{"formula": "Al4InZn3Ba2", "sg": "P-4m2, #115", "xc": "DFT (r2SCAN)", "shear modulus [GPa]": 36.3, "Young's modulus [GPa]": 88.4, "Poisson ratio": 0.22, "density [g/cm³]": 4.94, "hydrostatic bulk modulus [GPa]": 52.0, "universal anisotropy index": 0.55}